Calculated properties

hexagonal wurtzite AlN with compensating cation and N vacancies at sublattice site fractions of 2.08% and 2.08% respectively (Al₄₇N₄₇ supercell, cell shape and volume relaxed to zero stress) was studied in HSE06 hybrid DFT (remark: the same calculation in r2SCAN+rVV10 missed its lab check), where its k_t² equals 7.6 %.
Within HSE06 hybrid DFT, Ca-Ta co-doped wurtzite GaN with 4.17% Ca and 2.08% Ta on the cation sites (unstressed, disorder represented by a single Ga₄₅Ca₂TaN₄₈ quasirandom cell) (remark: not checked against measurements) is found to have a k_t² of 2.0 %.
Within HSE06 hybrid DFT, Ga-doped wurtzite AlN with Ga on 66.7% of cation sites (unstressed, disorder represented by a single Ga₃₂Al₁₆N₄₈ quasirandom cell) (remark: the same calculation in r2SCAN+rVV10 missed its lab check) is found to have a k_t² of 2.6 %.
Zn-Sn co-doped wurtzite GaN with 16.7% Zn and 16.7% Sn on the cation sites (unstressed, disorder represented by a single Ga₃₂Zn₈Sn₈N₄₈ quasirandom cell) was studied in DFT-LDA (remark: not checked against measurements; the gap is narrow, which makes responses unsure), where its k_t² equals 2.4 %.